Calculated properties

- CrNi2Rh5 (I4/mmm, #139): DFT-r2SCAN elastic stiffness C11 363 GPa, elastic stiffness C12 173 GPa, elastic stiffness C13 173 GPa, elastic stiffness C33 329 GPa, elastic stiffness C44 167 GPa, elastic stiffness C66 156 GPa
- Li2CoGeS4 (Pc, #7): DFT-r2SCAN elastic stiffness C44 23.9 GPa, elastic stiffness C55 22.2 GPa, elastic stiffness C66 16.8 GPa, elastic stiffness C15 0.0 GPa, elastic stiffness C25 -0.2 GPa, elastic stiffness C35 0.9 GPa